PBEsol predicts that Sn3Se4 (C2/m) (-1% biaxial strain in the (001) plane) has a DOS within ~0.2 eV of E_F of 0.377 states/eV per atom, an elastic strain energy of 1.107 meV/atom and a mean in-plane stress (negative in compression) of -0.645 GPa.
r2SCAN predicts that tetragonal Cs2PbHgCl6 (P4/mmm) (P4/mmm order with 33% unlike pairs) has a mean atomic volume of 33.5 Å³/atom.